DFT results

crystal, space group, case, method, remark, result
Ti2VSn, Cmcm, -, r2SCAN, -, volumetric mass density 6.502 g/cm^3; mean nearest-neighbor separation 2.703 angstrom; unit-cell edge length a 6.129 angstrom; b-axis length 9.584 angstrom; c-axis lattice parameter 4.615 angstrom; average distance from the V site to its 14 nearest neighbors 2.970 angstrom
CuInSn2O6, R3, +2% strain applied along the [11-20] axis, OFR2, "doubtful: the average over energy may be far from the value at the Fermi level itself, and can even change the other way", density of states within about 0.2 eV of the Fermi energy 0.674 states/eV per atom
Mg4PtRh, Cmmm, -, vdW-DF3-opt2, -, volume per atom 17.3 Å^3/atom
Cs2NiTeO6, P-3m1, lattice fixed to that of Cs2PdTeO6, PET-OMAD-S (machine-learned potential), -, K0 29 GPa